| compound | case | method | remark | result |
|---|---|---|---|---|
| Co substituting for W adjacent to V_Se in free-standing monolayer 2H-WSe2 | - | rev-vdW-DF2 | a lower bound, as the guest's own compounds aren't counted; not checked against measurements | neutral defect formation energy under W-rich conditions, with μ_Co referenced to hcp Co 3.46 eV; neutral defect formation energy under Se-rich conditions, with μ_Co referenced to hcp Co 2.72 eV |
| amorphous HfO2 with 6.7 OH per nm² | reaction O-H* + Hf(NMe2)4 → O-Hf(NMe2)3* + HNMe2 (Hf(NMe2)4 = tetrakis(dimethylamido)hafnium) at a full inhibitor layer of ethanol (bound by EtOH + OH* → C2H5O* + H2O; 5.9 per nm²), 1.19 nm² cell | rev-vdW-DF2//r2SCAN+rVV10 | not checked against measurements; a lower path may exist; from a constrained structure, not a true saddle; one patch of a glass that a learned potential made | energy of the transition state with respect to the separated reactants 3.70 eV; reaction barrier from the adsorbed state 4.38 eV; transition-state destabilization by the inhibitor (positive if raised), inhibited minus uninhibited surface at their respective best sites 5.36 eV |
| amorphous indium-gallium oxide (1:1 In:Ga) | O atom (bonded to 2 In and 1 Ga; 3.20 Å from the defect) (the higher in coupling of 2 such) at an O vacancy (charge 0; the missing O was bonded to 2 In and 1 Ga; nearest metals In at 1.6 Å, In at 1.8 Å, Ga at 2.2 Å, Ga at 3.6 Å and Ga at 3.7 Å) | r²SCAN | such values missed their lab check; a learned potential made the glass | ¹⁷O C_Q 6.20 MHz; quadrupole asymmetry parameter η 0.27 |
| BO adsorbed on Al-terminated Al3Ti(110) | - | optB88-vdW//rev-vdW-DF2 | the same calculation in rev-vdW-DF2 missed its lab check | ΔEf (vs. BH3(g), H2O(g), H2(g)) -1.94 eV |